DFT results

| Crystal | Space group | Case | Method | Remark | Surface energy [J/m²] |
|---|---|---|---|---|---|
| (110) La5Ca surface | P4/mmm, No. 123 | film 10.3 angstroms in thickness | MACE-MPA-0 (machine-learned potential) | - | 0.6 |
| (100) GaAg2BO4 surface | I-4, No. 82 | film 9.7 angstroms in thickness | MACE-MPA-0 (machine-learned potential) | - | 0.8 |
| (11-20) Nb2TiN3 surface | P-6m2, No. 187 | film 4.4 angstroms in thickness | SevenNet-0 (machine-learned potential) | - | 2.3 |
| RhPt3 | Pm-3m | (111) surface, 9.0 Å film | r2SCAN | - | 1.8 |
| Sr2HfS4 | Pbam | (100) surface, 7.3 Å film | PBEsol | - | 0.9 |
| NaFe2Sb2 | I4/mmm | (100) surface, 5.2 Å film | SevenNet-l3i5 (machine-learned potential) | - | 0.7 |
| SrGaTaO5 | C2/c | (110) surface, 10.4 Å film | vdW-DF-cx | doubtful: it includes the strain energy of another functional's geometry | 1.0 |
| (0001) AgPt8 surface | P-31m, No. 162 | film 20.4 angstroms in thickness | r2SCAN | - | 1.6 |